Computed values

formula & space group & system & theory & remark & result \\
\hline
non-crystalline SiO₂ with 4.1 surface OH groups per square nanometer & - & reaction O-H* + Ru(EtCp)(NC4H4) → O-Ru(NC4H4)* + EtCpH (Ru(EtCp)(NC4H4) = (ethylcyclopentadienyl)(pyrrolyl)ruthenium), 1.45 nm² cell & r²SCAN+rVV10 & one patch of a glass that a learned potential made; the reference surface relaxed to a lower form; the slab has a lower form & d(Ru–O) of the new bond in the product 1.96 angstrom \\
amorphous InGaZnO4 & - & Ga atom (neighbours O at 1.88, 1.89, 2.08 and 2.22 Å; H at 1.54 Å; nearest metal Zn at 2.90 Å; 1.54 Å from the defect) at interstitial H (charge -1; as H on metal; nearest metals Ga at 1.5 Å, Zn at 2.3 Å, Ga at 2.5 Å, Ga at 2.9 Å and Zn at 3.0 Å) & HSE06 on r²SCAN geometries & such values missed their lab check; a learned potential made the glass; the structure isn't a minimum in HSE06; usually not the lowest form at this charge & ⁷¹Ga quadrupole coupling C_Q (eQV_zz/h) -37.7 MHz; quadrupolar asymmetry parameter ηQ 0.41 \\
an extra Al atom in amorphous SiO2 of ordinary density, built by bond switching & - & mean over cells' lowest sites & PBEsol on r²SCAN geometries & not checked against measurements; the glass is a bond-switching model & transition level (1+/3+) above Ev 1.40 eV; donor level (0/1+) above Ev 3.75 eV \\
beta-Si₃N₄ & P6₃/m & (Vac_N + Mg_Si) complex, charge -1, on the N site with 3 Si at 1.73 Å, atom: Mg with 3 N at 1.94 to 1.95 Å, part of the defect & r²SCAN ΔSCF & such values missed their lab check, which had only other elements; the frozen core may make Mg's shifts 10 to 20% too large & Mg 2p BE shift referenced to the magnesium-on-silicon defect with charge -2 1.50 eV; Mg 2p BE shift due to initial-state effects, relative to the Mg-on-Si defect at q = -2 1.60 eV; final-state relaxation contribution to the Mg 2p BE shift (reference: Mg on the Si sublattice at charge -2) -0.10 eV \\
TS2 structure for aqueous-phase Si–O scission of Si(OH)F₂-OSiH₃ (a molecular model of SiO₂) by the HF₂⁻ anion & - & 1 further explicit water, etchant at 1 mol/L, associative path; at this point: Si-O breaks and H transfer & B3LYP-D4/C-PCM & - & d(Si–O) for the bond to the leaving group 2.227 angstrom; magnitude of the imaginary wavenumber 145 cm⁻¹ \\
zinc-blende InAs & F-43m & Hf on In's site, charge +1, no free-carrier scattering, 1e20 defects/cm³ & PBEsol (partly with r²SCAN force constants) + T-matrix and Boltzmann transport & the same calculation in r2SCAN missed its lab check on dopants that give free carriers; the host's gap nearly or wholly closes in this functional & lattice thermal conductivity at 300 K with defect scattering from the mass difference only 17.0 W/m·K \\
gas-phase dissociation Cu(hfac)(vtms)⁺ → Cu(vtms)⁺ (rearranged) + hfac & - & hfac: hexafluoroacetylacetonato, vtms: vinyltrimethylsilane & ωB97M-V//ωB97X-D3(BJ) & not checked against measurements; the double hybrid and the other functionals disagree & dissociation energy D_0 2.22 eV \\
gaseous HfCl3(OiPr) & - & name: trichloro(isopropoxo)hafnium & PBE0-D3(BJ)//ωB97X-D3(BJ) & not checked against measurements & VIE 10.52 eV; adiabatic ionization potential 9.94 eV; adiabatic electron affinity EA_ad 0.58 eV; vertical detachment energy (VDE) of the anion 2.03 eV \\
dissociative electron attachment to gas-phase FeI₂(CO) producing FeI₂⁻ and CO & - & - & B2GP-PLYP-D3(BJ)//ωB97X-D3(BJ) & not checked against measurements & thermochemical threshold at 0 K -1.90 eV \\
zinc-blende GaSb & F4̄3m & Ti_Ga center & DD-RSH-CAM & an unsure finite-size correction; spin-orbit coupling matters here, and is left out; less sure for a partly filled d or f shell; this method missed its lab check & acceptor level (1−/0) above Ev 0.45 eV; acceptor level (1−/0) below Ec 0.57 eV \\
diamond cubic Si & Fd3̄m & (Vac_Si + Sb_Si) complex, charge -2, spin 1/2, about D3d symmetry, nucleus: Sb with 6 Si at 2.82 to 2.83 Å, part of the defect, 2.82 Å from the atom with the most spin & HSE06 & probably depends on the cell's size; sensitive to the k-mesh; the isotropic part lacks core polarization & principal component of the ¹²¹Sb hyperfine A tensor with the lowest absolute value 5357 MHz; ¹²¹Sb principal hyperfine coupling constant of intermediate magnitude 5381 MHz; antimony-121 hyperfine interaction principal value of greatest magnitude 5381 MHz \\
a-Ga-Zn-O (cation ratio Ga:Zn = 1:5) & - & Zn atom (with a share of the trapped electrons; neighbours O at 2.05, 2.07 and 2.21 Å; nearest metal Zn at 2.50 Å; 2.33 Å from the defect) at interstitial H (charge -1; as a hydroxyl; nearest metals Zn at 2.3 Å, Zn at 2.4 Å, Ga at 2.5 Å, Zn at 2.5 Å and Zn at 2.6 Å) & r²SCAN & not checked against measurements; a learned potential made the glass; it may ionize in a larger cell; metals trap two of the electrons, and in HSE06 such forms are almost never as stable as charge +1; includes a lasting rearrangement of the glass; without the cell's charged background, about 0.2 eV higher per unit of positive charge; with the core hole its sign may differ & initial-state Zn 1s binding energy relative to the average for zinc in the defect-free film 0.64 eV; ΔEB(Zn 1s, initial state) with respect to the same site in the defect-free cell 0.67 eV \\
the gas-phase reaction CH3C(O)OH + Si(NH2)4 → NH3 + Si(NH2)3(OC(O)(CH3)) & - & second reactant: a molecular model of an amino group; surface modeled: silicon nitride & transition-state theory with Eckart tunneling on PBE0-D3(BJ)//ωB97X-D3(BJ) & not checked against measurements; overstated, as the saddle lies below the reactants & common logarithm of the high-pressure limiting rate coefficient in cm³ molecule⁻¹ s⁻¹ at 100 °C -11.8; common logarithm of the high-pressure limiting rate coefficient in cm³ molecule⁻¹ s⁻¹ at 200 °C -12.5; common logarithm of the high-pressure limiting rate coefficient in cm³ molecule⁻¹ s⁻¹ at 300 °C -12.9; common logarithm of the high-pressure limiting rate coefficient in cm³ molecule⁻¹ s⁻¹ at 400 °C -13.2 \\
single Al atom on freestanding 1T-PtSe₂ monolayer with two Se vacancies at nearest sites on opposite faces & - & where it lands & r²SCAN+rVV10 & - & Bader charge on the Al atom 2.02 e; Hirshfeld spin moment of Al 0.04 Bohr magnetons; net magnetic moment (spin) 1 Bohr magnetons; shortest Al-Pt distance 2.32 angstrom \\
bilayer of α-In2Se3 (fourfold side down) on α-In2Se3 (fourfold side up) sliding from AcBbA BaAcB to AcBbA CbBaC stacking & - & sites lettered from the bottom, anions in capitals & LDA & not checked against measurements & fixed lattice constant (a = a_monolayer) 3.982 angstrom; peak interlayer shear stress (out of AcBbA CbBaC stacking) 439 MPa \\
the reaction BN* → B* + N* on Rh(111) & - & - & RPBE//rev-vdW-DF2 & - & transition-state energy relative to the adsorbed reactant 1.17 eV \\
bare (110) surface of rutile SnO₂ & - & reaction Sn(HCOO)3* + HCOOH(g) → Sn(HCOO)4* + H* (on O) at a top Sn atom (originally bonded to 5 O), 1.29 nm² cell & rev-vdW-DF2//r²SCAN+rVV10 & not checked against measurements; a state may be metastable; sensitive to the slab's thickness; the last uptake includes an O atom's return to its site & ligand uptake energy (negative = exothermic) 0.02 eV \\
Ni-terminated δ-Ni₂Si(100) (axes b < a < c) with adsorbed cyclo[CH₂CH₂CH₂CHCH] & - & - & rev-vdW-DF2 & - & minimum bond length from adsorbed-species carbon to surface nickel 2.09 angstrom; longest carbon-carbon bond length in the adsorbate 1.54 angstrom \\
non-crystalline In–Ga–Zn oxide with [In]:[Ga]:[Zn] = 2:2:1 & - & O atom (bonded to 2 Ga and 1 Zn; 2.65 Å from the defect) at interstitial H (charge -1; as H on metal; nearest metals Zn at 1.7 Å, Ga at 1.7 Å, Ga at 3.1 Å, Ga at 3.4 Å and Zn at 3.5 Å) & HSE06 on r²SCAN geometries & such values missed their lab check; a learned potential made the glass; usually not the lowest form at this charge & C_Q(¹⁷O) 5.44 MHz \\
the gas-phase dissociative ionization e⁻ + As2 → As⁺ + As + 2 e⁻ & - & parent molecule: diarsenic & r²SCAN-D4//ωB97X-D3(BJ) & an atom's spin-orbit lowering may be too small & thermochemical threshold at 0 K 13.82 eV \\
one N atom replacing one O atom in amorphous In-Ga-Zn oxide (In:Ga:Zn atomic ratio 2:1:2) & - & at an O site originally bonded to Ga at 1.78 Å, Ga at 1.91 Å, In at 2.15 Å, Fermi level at the conduction band minimum, against ½N2 and ½O2 & r²SCAN & a learned potential made the glass; not checked against measurements, and a related check on crystals missed; a single hole may be bound too weakly; one site in one model & defect formation energy, q = 0 4.82 eV \\
Al impurity at a Σ19 [11̄0](331) symmetric tilt GB in fcc Cu & - & substituting for Cu 3.3 Å from the boundary plane, one solute atom per 1.11 nm² & r²SCAN & this method missed its lab check & solute segregation energy, referenced to a substitutional site in bulk Cu (negative values favour segregation) 0.01 eV \\
gas-phase reaction Si(vinyl)Cl3 → SiHCl3 + C2H2 & - & - & r²SCAN-D4//PBE0-D3(BJ) & not checked against measurements & reaction enthalpy ΔHr at T = 298 K 202.7 kJ mol⁻¹ \\
thermal-mode ALD Ru on Ru(0001) (precursor: RuOF₄, co-reactant: (CH₃)₂NNH₂) & - & doses: 10 Pa for 2 s then 100 Pa for 10 s, with 5 s purges & a mean-field microkinetic model on optB88-vdW//rev-vdW-DF2 (worse than guessing on published processes) & this model missed its lab check; no growth of Ru, with solid RuO2 favoured; that may be false, as this functional puts deposition too far uphill; not yet steady & net growth per cycle (GPC) of Ru at 400 °C 0.00 atoms/nm² \\
gaseous TeH(vinyl) & - & name: hydrido(vinyl)tellurium & CCSD(T)//ωB97X-D3(BJ) & not checked against measurements & VIE 8.36 eV; adiabatic ionization potential 8.23 eV \\
the reaction CH3N(CH)CHCN(CH2)CH3* + O* → CH3N(C)CHCN(CH2)CH3* + OH* on Co(0001) & - & - & optB88-vdW//rev-vdW-DF2 & not checked against measurements & reaction energy at infinite separation of the adsorbed species -0.06 eV \\
a free-standing (101) film of 3 cation layers cut from tetragonal (P42/nmc) HfO2 & - & indexed on a 3.6 × 3.6 × 5.2 Å cell, with 4 × (O replaced by 2 F) on each face per 45 Å² cell & r²SCAN on r²SCAN+rVV10 geometries & not checked against measurements & energy of the parent bulk crystal relative to the bulk monoclinic (P21/c) phase 147.5 meV per cation \\
freestanding (1̄11)-oriented monoclinic HfO₂ (P21/c) thin film with a thickness of 6 cation layers & - & bare, doped with 1 Y for Hf and 1 interstitial H per 44 Å² cell, dopants in the second cation layer & LDA on r²SCAN+rVV10 geometries & not checked against measurements & solution energy (taking up bixbyite Y2O3 and H2O and giving off monoclinic HfO2) -0.154 eV per Y; change in vacuum-level offset upon doping (face nearer the dopants minus far face) 0.06 eV \\
amorphous carbon-doped silicon oxide (SiCOH) with a methyl/Si molar ratio of unity (represented by Si₂₂C₂₂O₃₃H₆₆) & - & one N2 molecule, at one cell's bottleneck, centred 1.54 Å from the nearest atom of the undisturbed glass, closest contact N to H 2.46 Å, at the transition state & r²SCAN+rVV10 & the glass is a bond-switching model; the gas only turns or shifts at the saddle; the top is approximate, as no saddle converged & rigid-host harmonic ω_max of the guest 2490 cm⁻¹; 2nd highest harmonic frequency from the guest-only partial Hessian 170 cm⁻¹; ω_harm of the guest (3rd highest mode, fixed host) 160 cm⁻¹; 4th highest harmonic normal-mode frequency of the gas species with the glass network fixed 110 cm⁻¹; 5th highest harmonic normal-mode frequency of the gas species with the glass network fixed 90 cm⁻¹ \\
gas-phase reaction Hf(vinyl)(NMe2)3 → HfH(NMe2)3 + C2H2 & - & - & transition-state theory on PBE0-D3(BJ) & not checked against measurements & log10 of the high-pressure-limit unimolecular rate constant k∞ in s⁻¹ at 200 °C -9.6; log10 of the high-pressure-limit unimolecular rate constant k∞ in s⁻¹ at 300 °C -5.6; log10 of the high-pressure-limit unimolecular rate constant k∞ in s⁻¹ at 400 °C -2.7 \\
Y surface vacancy on CrB-structured YSi(010) with Y termination & - & ideal cut, lowest-energy termination & RPBE + transition-state theory with r²SCAN vibrations & the same calculation in r2SCAN missed its lab check on pure metals' adatoms; uses lower magnetic states in which it wasn't relaxed; this ideal face wouldn't be stable in equilibrium & log10 D of the defect itself, not weighted by its concentration, in cm²/s at 300 °C across [001] -24.4; decimal logarithm of the thickness-weighted surface mass diffusivity δD in cm³/s at 100 °C, across [001], in the stoichiometric crystal -51.7; decimal logarithm of the thickness-weighted surface mass diffusivity δD in cm³/s at 300 °C, across [001], in the stoichiometric crystal -36.8; decimal logarithm of the thickness-weighted surface mass diffusivity δD in cm³/s at 400 °C, across [001], in the stoichiometric crystal -32.7 \\
surface reaction AlH(CH₃)_ads → Al(CH₃)_ads + H_ads on Al₃Sc(111), Al/Sc termination & - & - & RPBE//rev-vdW-DF2 & this method puts whole depositions too far uphill & reaction energy at infinite separation of the adsorbed species -0.08 eV \\